First-principles data

Nb5Si3 (space group I4/mcm) / DFT-PBE / ΔHf -0.7 eV per atom; vs measured: formation enthalpy = -116 kcal/mol (298 K)